With PET-OMat-S (machine-learned potential), we obtain for Ta₃TiC₂Pb₂ in No. 156 a bulk modulus of 131 GPa.
With PBEsol, we obtain for Rh₃Ag₂In in No. 123 a bulk modulus of 177 GPa.
Calculations on Ti₃TaTl₂C₂ in No. 156 with PET-MAD-S 1.6 (machine-learned potential) yield a bulk modulus of 123 GPa.
With PBEsol, we obtain for SrSnS₂ in No. 166 a bulk modulus of 57 GPa.
With PBEsol, we obtain for MgCdZnHgS₄ in No. 25 a bulk modulus of 64 GPa.
With PBEsol, we obtain for YInF₆ in No. 148 a bulk modulus of 3 GPa.
With HISS, we obtain for RhPdAs in No. 129 a bulk modulus of 177 GPa.
Calculations on Ru₅Au in No. 123 (in the Pt₅Au lattice) with PBEsol yield a bulk modulus of 161 GPa.
With Stillinger-Weber (force field), we obtain for Hg₆S₅Se in No. 157 a bulk modulus of 65 GPa.
Calculations on TiCo₄Pt in No. 216 with EAM (force field) yield a bulk modulus of 205 GPa.
With PBEsol, we obtain for BeHgZn₃S₅ in No. 44 a bulk modulus of 78 GPa.
Calculations on PbSbAsO₆ in No. 149 with MACE-MPA-0 (machine-learned potential) yield a bulk modulus of 99 GPa.